r2SCAN meta-GGA predicts that amorphous Ta0.52Si0.28Hf0.2O2.26 (remark: a learned potential made the glass) has a static dielectric constant of 12.0.
r2SCAN meta-GGA gives amorphous Al54Hf46 oxynitride with 5% N (remark: a learned potential made the glass) a static dielectric constant of 13.5.